First-principles data

[DFT-r2SCAN] Ba5CaMg4 in P4/mmm, In substituting for Mg (site 2 of 2), 1 in 16: density of states within about 0.4 eV of the Fermi energy = 0.997 states/eV per atom
[DFT-PBEsol] In3 Se4 in P-43m, Al incorporated on the In sublattice (AlIn), doped with 4.17% aluminum: density of states within about 0.4 eV of the Fermi energy = 0.377 states/eV per atom
[DFT-PBEsol] Cr1 Rh2 Sn1 in P4/mmm, vanadium incorporated on the Cr sublattice, 1 out of 8: density of states within about 0.4 eV of the Fermi energy = 0.807 states/eV per atom, spin polarization near E_F = 53.82 %, net spin magnetization integrated over the cell = 26.71 μ_B, highest spin magnetic moment among all atomic sites = 3.234 μ_B
[r2SCAN-L] D022 NbPd3, Zn incorporated on the Pd sublattice (ZnPd) (site 2 of 2), 1 out of 27: density of states within about 0.4 eV of the Fermi energy = 0.541 states/eV per atom
[DFT-PBEsol] Al2 Cu1 Rh1 in Cmme: density of states within about 0.4 eV of the Fermi energy = 0.116 states/eV per atom
[r2SCAN+rVV10] Pd5ZnP in P4/mmm: density of states within about 0.4 eV of the Fermi energy = 0.420 states/eV per atom
[rMS-RPBEl] Os1 Ta1 in C2/c: density of states within about 0.4 eV of the Fermi energy = 0.625 states/eV per atom
[DFT-HSE06] Ca1 Ir2 Nb2 in I4/mmm, Sc incorporated on the Nb sublattice (ScNb), 1 out of 10: density of states within about 0.4 eV of the Fermi energy = 0.367 states/eV per atom
[DFT-PBEsol] Cu1 F6 Fr2 in Fm-3m, Zn incorporated on the Cu sublattice (ZnCu), 1 out of 4: density of states within about 0.4 eV of the Fermi energy = 0.363 states/eV per atom, spin polarization near E_F = 78.51 %, net spin magnetization integrated over the cell = 1 μ_B, highest spin magnetic moment among all atomic sites = 0.442 μ_B
[DFT-HSE06] VNi2Zn in P4/mmm: density of states within about 0.4 eV of the Fermi energy = 0.429 states/eV per atom
[r2SCAN+D3(BJ)] S8 Sn3 Ta1 in P2/m, neutral S vacancy (VS) (site 2 of 4), 24-atom supercell: density of states within about 0.4 eV of the Fermi energy = 0.178 states/eV per atom
[AM05] Cu1 Ir1 Rh1 Si1 in F-43m, neutral Ir vacancy (VIr), 32-atom supercell: density of states within about 0.4 eV of the Fermi energy = 0.458 states/eV per atom
[TPSS] Al2 Ti1 in I41/amd, neutral Al vacancy (VAl) (next to 6 Al and 6 Ti), 24-atom supercell: density of states within about 0.4 eV of the Fermi energy = 0.520 states/eV per atom
[DFT-r2SCAN] Au3 Mg5 in P63/mcm (remark: doubtful): density of states within about 0.4 eV of the Fermi energy = 0.314 states/eV per atom
[DFT-PBEsol] As2 Ba1 Fe1 Rh1 in I-4m2, neutral antisite Rh on the As sublattice (RhAs), 25-atom supercell (remark: doubtful): density of states within about 0.4 eV of the Fermi energy = 0.636 states/eV per atom, spin polarization near E_F = -13.58 %, net spin magnetization integrated over the cell = 2.519 μ_B, highest spin magnetic moment among all atomic sites = 2.159 μ_B
[DFT-PBEsol] Fe3 V1 Zr2 in P63/mmc: density of states within about 0.4 eV of the Fermi energy = 1.158 states/eV per atom, spin polarization near E_F = -14.28 %, arithmetic mean of the Voigt and Reuss shear moduli = 52.88 GPa, Hill-averaged Young's modulus = 143.5 GPa, stiffness matrix element C11 = 289.5 GPa, stiffness matrix element C12 = 138.1 GPa
[DFT-r2SCAN] Ag3 Ga8 Y3 in C2/m, Lu incorporated on the Y sublattice (LuY) (17-fold site), 1 out of 6: density of states within about 0.4 eV of the Fermi energy = 0.263 states/eV per atom
[AM05] CsCl-type TiRu, Mn incorporated on the Ru sublattice (MnRu), 1 out of 16 (remark: doubtful: the average over energy may be far from the value at the Fermi level itself, and can even change the other way): density of states within about 0.4 eV of the Fermi energy = 0.292 states/eV per atom
[DFT-PBEsol] Al7 Ba2 Mg1 in P-4m2, Ag incorporated on the Mg sublattice (AgMg), 1 out of 4: density of states within about 0.4 eV of the Fermi energy = 0.318 states/eV per atom
[DFT-r2SCAN] Ni6ZnGa8 in R-3: density of states within about 0.4 eV of the Fermi energy = 0.298 states/eV per atom
[r2SCAN+rVV10+SOC] Ta3WO6 in R3: density of states within about 0.4 eV of the Fermi energy = 0.506 states/eV per atom
[r2SCAN+SOC] YRhAu2 in P4/mmm, neutral B interstitial, 32-atom cell (remark: doubtful): density of states within about 0.4 eV of the Fermi energy = 0.331 states/eV per atom
[HSE12] Fe1 Ta4 Zn1 in P4/mcc: density of states within about 0.4 eV of the Fermi energy = 0.635 states/eV per atom
[r2SCAN+rVV10] gamma2-Mn5Al8, Sb incorporated on the Al sublattice (SbAl) (next to 7 Al and 5 Mn), 1 out of 16: density of states within about 0.4 eV of the Fermi energy = 0.507 states/eV per atom, spin polarization near E_F = -23.03 %, net spin magnetization integrated over the cell = 28.97 μ_B, highest spin magnetic moment among all atomic sites = 3.309 μ_B
[optPBE-vdW] Ag1 Mg1 Sr6 in Fmmm: density of states within about 0.4 eV of the Fermi energy = 1.076 states/eV per atom
[mBEEF] Hf5 Pt3 in I4/mcm, neutral Hf vacancy (VHf) (4-fold site), 32-atom supercell: density of states within about 0.4 eV of the Fermi energy = 0.993 states/eV per atom
[r2SCAN+D3(BJ)] Ti5V3C2N2 in Cm, O substituting for C (next to 3 Ti and 3 V), 1 in 4: density of states within about 0.4 eV of the Fermi energy = 0.601 states/eV per atom
[SOGGA] Ag3 Ba2 Mg1 Zn4 in C222, Ga incorporated on the Zn sublattice (GaZn) (site 1 of 3), 1 out of 12: density of states within about 0.4 eV of the Fermi energy = 0.579 states/eV per atom
[DFT-HSE06] Ga1 Ir1 Zr4 in I422, neutral Zr vacancy (VZr), 24-atom supercell: density of states within about 0.4 eV of the Fermi energy = 0.824 states/eV per atom
[rVV10] Ag2 Cu3 in P4/nmm, Cd incorporated on the Ag sublattice (CdAg) (13-fold site), 1 out of 16: density of states within about 0.4 eV of the Fermi energy = 0.293 states/eV per atom
[r2SCAN-L] C6 Nb1 Ti5 in P-3m1, W incorporated on the Ti sublattice (WTi) (site 1 of 3), 1 out of 20: density of states within about 0.4 eV of the Fermi energy = 0.255 states/eV per atom
[DFT-r2SCAN] Ca1 Ge2 Pd1 Ru1 in I-4m2, neutral interstitial Ge (Ge_i), 25-atom supercell: density of states within about 0.4 eV of the Fermi energy = 0.432 states/eV per atom